compound & symmetry & functional & result \\
\hline
rhombohedral Nb$_2$InB & R$\bar{3}$m, #166 & r²SCAN & interband part of Im ε(ω) at a photon energy of 3 eV 22; interband part of Im ε(ω) at a photon energy of 5 eV 11 \\
orthorhombic Mg$_2$Hf$_3$Zn$_2$ & Cmmm, #65 & r²SCAN & V$_{zz}$ at the Mg nucleus -0.42 ×10²¹ V/m²; η of the EFG at Mg 0.11; abs(C$_Q$) for Mg 2.00 MHz; highest nuclear quadrupole resonance frequency of magnesium 0.598 MHz; V$_{zz}$ at the Zn nucleus -1.51 ×10²¹ V/m²; η of the EFG at Zn 0.18 \\
monoclinic Ca$_3$Zn$_2$In$_4$ & C2/m, #12 & r²SCAN & density of states at the Fermi level 0.30 per eV per atom \\
Mn2FeSnO6 & P1 & r2SCAN+U & pressure derivative of the band gap -9.6 meV/GPa; computed volume deformation potential of the band gap a$_V$ 1.70 eV; computed volume deformation potential of the minimum direct band gap 1.38 eV; log-log slope of magnetic moment versus volume 0.20; bulk modulus −V(∂P/∂V) 177 GPa \\